Computed values

r²SCAN on HSE06 geometries gives Fe_{Ga} in hexagonal gallium nitride (charge -1, spin 2, about Cs symmetry, nucleus: Fe with 4 N at 2.03 to 2.06 Å, part of the defect and with the most spin) an atomic spin population (Voronoi partitioning) of 3.544 electrons.
r²SCAN on HSE06 geometries gives the (Cu_{i}–C_{Si}) defect complex in α-quartz silica (P3_221) (charge +2, spin 1/2, about C1 symmetry, nucleus: O with 1 Si at 1.61 Å and 1 Cu at 1.80 Å, 1.8 Å from the atom with the most spin) an atomic spin population (Voronoi partitioning) of 0.156 electrons.
PBEsol on HSE06 geometries predicts that interstitial C in β-Si3N4 (P63/m) (charge 0, spin 1, about Cs symmetry, nucleus: Si with 3 N at 1.72 to 1.73 Å and 1 C at 1.86 Å, 2.55 Å from the atom with the most spin, mean of 2 alike) has an atomic spin population (Voronoi partitioning) of 0.062 electrons.
HSE gives Cl_{C} in 4H-silicon carbide (4H polytype, charge +2, spin 1/2, on the hexagonal site of C, about Cs symmetry, nucleus: Si with 4 C at 1.89 to 1.91 Å and 1 Si at 2.63 Å, 2.63 Å from the atom with the most spin) an atomic spin population (Voronoi partitioning) of 0.052 electrons, a site-projected net spin of p character (PAW sphere) of 0.001 electrons and a d-orbital spin population in the atom's PAW sphere of 0.015 electrons.
HSE predicts that the (F_{i}–Pt_{Si}) defect complex in c-silicon (charge 0, spin 1/2, about Cs symmetry, nucleus: Si with 3 Si at 2.34 to 2.36 Å and 1 Pt at 2.35 Å, 2.35 Å from the atom with the most spin, mean of 2 alike) (remark: sensitive to the k-mesh) has an atomic spin population (Voronoi partitioning) of 0.155 electrons, a l = 0 projected spin population in the atom's PAW sphere of 0.011 electrons, a site-projected net spin of p character (PAW sphere) of 0.054 electrons and a d-orbital spin population in the atom's PAW sphere of 0.001 electrons.
DD-PBE0 on HSE06 geometries gives a vacancy of Sn in rutile SnO2 (P42/mnm) (charge -3, spin 1/2, about C1 symmetry, nucleus: Sn with 6 O at 2.04 to 2.08 Å, 3.97 Å from the atom with the most spin) an atomic spin population (Voronoi partitioning) of 0.000 electrons.
r²SCAN on HSE06 geometries gives Al on Hf's site next to F on O's site in monoclinic HfO2 (P21/c) (charge +1, spin 1/2, on the O site with 3 Hf at a mean 2.08 Å, about C1 symmetry, nucleus: Hf with 7 O at 2.02 to 2.28 Å, 2.12 Å from the atom with the most spin) (remark: a lower, rearranged state exists) an atomic spin population (Voronoi partitioning) of -0.013 electrons.
PBEsol on HSE06 geometries gives Cu_{Ti} in rutile titanium dioxide (P4_2/mnm) (charge -1, spin 1, about D2h symmetry, nucleus: Ti with 6 O at 1.92 to 2.04 Å, 3.52 Å from the atom with the most spin, mean of 4 alike) an atomic spin population (Voronoi partitioning) of 0.005 electrons.
r²SCAN on HSE06 geometries predicts that a vacancy of N next to interstitial H in Si2N2O (Cmc21) (charge +1, spin 1/2, about C1 symmetry, nucleus: Si with 1 H at 1.55 Å, 1 O at 1.59 Å and 2 N at 1.69 to 1.71 Å, 3.52 Å from the atom with the most spin, mean of 2 alike) (remark: this charge is never the stable one) has an atomic spin population (Voronoi partitioning) of 0.113 electrons.
HSE predicts that H_{i} in zinc-blende gallium phosphide (charge 0, spin 1/2, about C3v symmetry, nucleus: P with 4 Ga at 2.36 Å, 5.96 Å from the atom with the most spin, mean of 3 alike) (remark: this charge is never the stable one) has an atomic spin population (Voronoi partitioning) of 0.011 electrons, a l = 0 projected spin population in the atom's PAW sphere of 0.001 electrons and a site-projected net spin of p character (PAW sphere) of 0.005 electrons.
r²SCAN on HSE06 geometries predicts that V_{Ga} in zinc-blende gallium arsenide (F-43m) (charge 0, spin 3/2, about C3v symmetry, nucleus: Ga with 4 As at 2.45 to 2.47 Å, 4.63 Å from the atom with the most spin, mean of 6 alike) has an atomic spin population (Voronoi partitioning) of 0.021 electrons.